DFT results

Within DD-PBE0 on HSE06 geometries, an O(i) center in cubic yttria (charge -1, spin 1/2, about C1 symmetry, nucleus: Y with 6 O at 2.24 to 2.30 Å, 4.21 Å from the atom with the most spin) (remark: this charge is never the stable one; the isotropic part lacks core polarization) is found to have an isotropic part of the ⁸⁹Y hyperfine tensor of -3.37 MHz and a ⁸⁹Y uniaxial hyperfine constant (A∥ − a_iso)/2 of -1.29 MHz.